First-principles data

Q: What does LAK on r2SCAN geometries give for an O atom (bonded to 1 In and 3 Zn; 3.53 Å from the defect) at an O vacancy (charge 0; the missing O was bonded to 2 In and 2 Zn; nearest metals Zn at 1.6 Å, In at 1.9 Å, In at 2.4 Å, Zn at 2.6 Å and Ga at 3.3 Å) in amorphous In-Ga-Zn oxide (In:Ga:Zn = 1:1:2) (remark: such values missed their lab check; a learned potential made the glass)?
A: The C_Q (e²qQ/h) of ¹⁷O is 2.75 MHz.

Q: What does r²SCAN give for an O atom (bonded to 3 In and 1 Zn; 3.72 Å from the defect) at interstitial H (charge +1; as a hydroxyl; nearest metals In at 2.4 Å, Zn at 2.6 Å, In at 2.6 Å, In at 2.9 Å and Ga at 3.0 Å) in amorphous mixed oxide of indium, gallium and zinc in the atomic proportions 3:1:1 (remark: such values missed their lab check; a learned potential made the glass)?
A: The C_Q (e²qQ/h) of ¹⁷O is -1.80 MHz and the ηQ is 0.83.

Q: What does HSE06 on r2SCAN geometries give for an O atom (bonded to 1 In and 2 Ga; 3.17 Å from the defect) at an O vacancy (charge 0; the missing O was bonded to 3 Ga; nearest metals Ga at 1.5 Å, In at 2.2 Å, Ga at 2.8 Å, Ga at 2.9 Å and Ga at 3.4 Å) in In-Ga-O in the amorphous phase (In:Ga at. ratio 1:2) (remark: such values missed their lab check; a learned potential made the glass)?
A: The C_Q (e²qQ/h) of ¹⁷O is 4.53 MHz.

Task: estimate the LAK on r2SCAN geometries result for an O atom (neighbours Ga at 1.91 Å (which has 4 O), Zn at 1.98 Å (4 O), Zn at 2.12 Å (4 O), Zn at 2.13 Å (5 O); 2.46 Å from the defect) at an O vacancy (charge +2; the missing O was bonded to 1 In, 1 Ga and 2 Zn; nearest metals Zn at 1.5 Å, Ga at 2.3 Å, In at 2.4 Å, Ga at 3.2 Å and Zn at 3.3 Å) in low-density amorphous InGaZnO4 (5.53 g/cm³) (remark: such values missed their lab check; a learned potential made the glass).
Answer: C_Q (e²qQ/h) of ¹⁷O -2.18 MHz and ηQ 0.39

Q: What does r²SCAN give for an O atom (bonded to 4 Zn; 3.41 Å from the defect) at interstitial H (charge -1; as a hydroxyl; nearest metals Zn at 2.4 Å, Zn at 2.5 Å, Zn at 2.6 Å, Zn at 2.8 Å and In at 3.3 Å) in In-Zn-O in the amorphous phase (In:Zn at. ratio 1:1) (remark: such values missed their lab check; a learned potential made the glass; it may ionize in a larger cell; metals trap two of the electrons, and in HSE06 such forms are almost never as stable as charge +1)?
A: The C_Q (e²qQ/h) of ¹⁷O is 2.03 MHz and the ηQ is 0.72.

Task: estimate the HSE06 on r2SCAN geometries result for an O atom (bonded to 2 Ga and 1 Zn at 1.87 to 1.92 Å) in amorphous In-Ga-Zn oxide (In:Ga:Zn = 1:4:1) (defect-free, quenched sample 6) (remark: such values missed their lab check; a learned potential made the glass).
Answer: C_Q (e²qQ/h) of ¹⁷O 6.47 MHz

Q: What does LAK on r2SCAN geometries give for an O atom (bonded to 2 In and 2 Zn; 2.83 Å from the defect) at an O vacancy holding one H (charge +1; as H on metal; the missing O was bonded to 2 In and 1 Zn; nearest metals Zn at 1.8 Å, In at 2.0 Å, In at 2.3 Å, In at 3.2 Å and Zn at 3.5 Å) in In-Zn-O in the amorphous phase (In:Zn at. ratio 1:2) (remark: such values missed their lab check; a learned potential made the glass)?
A: The C_Q (e²qQ/h) of ¹⁷O is 3.14 MHz.

Task: estimate the HSE06 on r2SCAN geometries result for an O atom (bonded to 1 Ga and 2 Zn; 3.12 Å from the defect) (the lower in coupling of 2 such) at interstitial H (charge -1; as H on metal; nearest metals Zn at 1.7 Å, Zn at 1.7 Å, Zn at 3.1 Å, Zn at 3.1 Å and Zn at 3.3 Å) in amorphous mixed oxide of indium, gallium and zinc in the atomic proportions 1:3:6 (remark: such values missed their lab check; a learned potential made the glass; usually not the lowest form at this charge).
Answer: C_Q (e²qQ/h) of ¹⁷O 3.89 MHz

Q: What does HSE06 on r2SCAN geometries give for an O atom (bonded to 3 In and 1 Ga; 3.77 Å from the defect) at an O vacancy holding one H (charge -1; as H on metal; the missing O was bonded to 3 In and 1 Zn; nearest metals In at 2.0 Å, In at 2.0 Å, Zn at 2.3 Å, In at 2.7 Å and Zn at 3.2 Å) in amorphous In-Ga-Zn oxide (In:Ga:Zn = 4:2:3) (remark: such values missed their lab check; a learned potential made the glass; it may ionize in a larger cell; metals trap two of the electrons, and in HSE06 such forms are almost never as stable as charge +1)?
A: The C_Q (e²qQ/h) of ¹⁷O is 3.08 MHz.

Q: What does LAK on r2SCAN geometries give for an O atom (bonded to 1 Ga and 3 Zn; 3.24 Å from the defect) at interstitial H (charge +1; as a hydroxyl; nearest metals Ga at 2.2 Å, Ga at 2.4 Å, Zn at 2.5 Å, Zn at 2.7 Å and Zn at 2.9 Å) in Ga-Zn-O in the amorphous phase (Ga:Zn at. ratio 1:2) (remark: such values missed their lab check; a learned potential made the glass)?
A: The C_Q (e²qQ/h) of ¹⁷O is -3.46 MHz.

Q: What does r²SCAN give for an O atom (bonded to 2 In and 2 Zn at 1.99 to 2.32 Å) in amorphous In-Zn oxide (In:Zn = 2:1) (defect-free, quenched sample 8) (remark: such values missed their lab check; a learned potential made the glass)?
A: The C_Q (e²qQ/h) of ¹⁷O is 2.39 MHz and the ηQ is 0.16.

Task: estimate the HSE06 on r2SCAN geometries result for an O atom (bonded to 2 Ga and 1 Zn; 2.49 Å from the defect) at an O vacancy (charge +2; the missing O was bonded to 3 Ga and 1 Zn; nearest metals Zn at 2.3 Å, Ga at 2.4 Å, Ga at 2.5 Å, Ga at 2.6 Å and Ga at 3.2 Å) in Ga-Zn-O in the amorphous phase (Ga:Zn at. ratio 5:1) (remark: such values missed their lab check; a learned potential made the glass; includes a lasting rearrangement of the glass).
Answer: C_Q (e²qQ/h) of ¹⁷O 5.25 MHz

Task: estimate the r²SCAN result for an O atom (bonded to 3 Ga; 2.63 Å from the defect) at an O vacancy holding two H (charge 0; as two H on metals; the missing O was bonded to 3 Ga; nearest metals Ga at 1.9 Å, Ga at 1.9 Å, Ga at 2.1 Å, Ga at 3.1 Å and Ga at 3.6 Å) in amorphous In-Ga oxide (In:Ga = 1:5) (remark: such values missed their lab check; a learned potential made the glass; the sign means little, as η is near 1).
Answer: C_Q (e²qQ/h) of ¹⁷O 2.74 MHz and ηQ 0.91

Q: What does HSE06 on r2SCAN geometries give for an O atom (bonded to 3 Ga and 1 Zn at 1.88 to 2.29 Å) in amorphous mixed oxide of indium, gallium and zinc in the atomic proportions 1:2:1 (defect-free quenched configuration #8) (remark: such values missed their lab check; a learned potential made the glass)?
A: The C_Q (e²qQ/h) of ¹⁷O is 3.50 MHz.

Q: What does HSE06 on r2SCAN geometries give for an O atom (bonded to 4 In; 3.75 Å from the defect) at an O vacancy (charge +2; the missing O was bonded to 1 In, 1 Ga and 1 Zn; nearest metals Zn at 2.7 Å, Zn at 2.7 Å, Ga at 2.8 Å, In at 3.1 Å and Ga at 3.6 Å) in amorphous mixed oxide of indium, gallium and zinc in the atomic proportions 2:1:2 (remark: such values missed their lab check; a learned potential made the glass; includes a lasting rearrangement of the glass)?
A: The C_Q (e²qQ/h) of ¹⁷O is -3.57 MHz.

Q: What does r²SCAN give for an O atom (neighbours Zn at 1.93 Å (which has 4 O), In at 2.08 Å (4 O), In at 2.10 Å (5 O); 2.38 Å from the defect) at an O vacancy holding two H (charge 0; as two H on metals; the missing O was bonded to 2 In and 1 Ga; nearest metals Ga at 1.8 Å, In at 2.1 Å, In at 2.5 Å, Ga at 3.0 Å and Zn at 3.0 Å) in amorphous In-Ga-Zn oxide (In:Ga:Zn = 2:3:1) (remark: such values missed their lab check; a learned potential made the glass)?
A: The C_Q (e²qQ/h) of ¹⁷O is 4.72 MHz and the ηQ is 0.23.